Task: estimate the r2SCAN result for a (103)-oriented Na3Sr2TaO6 surface (Fddd).
Answer: ionisation energy 4.0 eV

Task: estimate the r2SCAN, Reuss's bound at 300 K result for Sr2RhC2 (P-3m1).
Answer: r2SCAN-calculated K_Reuss at 300 K 57.6 GPa